First-principles data

formula	system	functional	remark	result
the second intermediate in the aqueous cleavage of the Zr-O bond of Zr(OH)F2-OZr(OH)3 (a cluster model of ZrO2) by HF with H3O⁺	3 further explicit waters, etchant at 1 mol/L, its parts already together, a path on which the metal first binds the new group; at this point: with the bond whole and a new group other than water on the metal	ωB97M-V/SMD//B3LYP-D4	-	Wiberg bond index (WBI) for the Zr-O bond to the departing group 0.50; IAO charge on the central Zr atom 1.92 e; IAO charge q(O) of the leaving atom -0.81 e
BH2/Ir(211) with 1.6 acac nm⁻² preadsorbed	1.82 nm² cell, acac: acetylacetonate	r²SCAN+rVV10//rev-vdW-DF2	the same calculation in rev-vdW-DF2 missed its lab check on clean surfaces; the layer rearranges into a lower form than its reference; an adsorbed state may be short-lived; the search may have missed a lower arrangement of the layer	ΔE_f [BH3(g)/H2(g) reference] -2.69 eV